H at an S vacancy near the interface of hexagonal BN with monolayer MoS$_{2}$, z = 1.5 Å into the MoS$_{2}$ monolayer, with z = 0 at interface 1 by r2SCAN+rVV10 (remark: one site in one model; one charge is only metastable; includes a wider rearrangement of the stack; the same calculation in HSE06 missed its lab check) -> thermodynamic charge transition level ε(-1/-2) relative to the valence band maximum of monolayer MoS$_{2}$ 2.31 eV
O vacancy with 2 N in place of 2 O beside it near the interface of amorphous HfO2 on monolayer MoS2, 1.1 Å deep in a-HfO$_{2}$, measured from interface 1 by HISS (remark: one site in one model; involves a charge at which two N have bonded as N2 or its anion; the defect moves or rebonds away from this site; includes a wider rearrangement of the stack; the same calculation in HSE06 missed its lab check) -> thermodynamic charge transition level ε(+6/+4) relative to the valence band maximum of monolayer MoS$_{2}$ 1.56 eV, thermodynamic charge transition level ε(+4/+3) relative to the valence band maximum of monolayer MoS$_{2}$ 2.01 eV, thermodynamic charge transition level ε(+3/0) relative to the valence band maximum of monolayer MoS$_{2}$ 2.08 eV
H interstitial near the amorphous SiO$_{2}$/monolayer MoS$_{2}$ interface, interface 2, 0.4 Å deep in monolayer MoS$_{2}$, binds 1 O when in charge state +1 and 1 S when in charge state -1 by HSE06+D3(BJ) (remark: one site in one model; includes a wider rearrangement of the stack; this method missed its lab check) -> thermodynamic charge transition level ε(+1/-1) relative to the valence band maximum of monolayer MoS$_{2}$ 1.89 eV, (+1/-1) transition level below the conduction band minimum of monolayer MoS$_{2}$ 0.23 eV, (+1/-1) charge transition level above the VBM of amorphous SiO$_{2}$ 4.67 eV, E$_{CBM}$(a-SiO$_{2}$) − ε(+1/-1) 2.81 eV